Calculated properties

Within HSE06 on r2SCAN geometries, an O atom (bonded to 2 In and 2 Ga at 1.97 to 2.18 Å) in amorphous In-Ga mixed oxide with a molar In-to-Ga ratio of 2:1 (defect-free quenched configuration #3) (remark: such values missed their lab check; a learned potential made the glass) is found to have a ¹⁷O C_Q of -2.16 MHz.
Within HSE06 on r2SCAN geometries, an O atom (bonded to 3 In and 1 Zn at 1.94 to 2.52 Å) in amorphous In-Zn mixed oxide with a molar In-to-Zn ratio of 5:1 (defect-free quenched configuration #6) (remark: such values missed their lab check; a learned potential made the glass) is found to have a ¹⁷O C_Q of 2.17 MHz.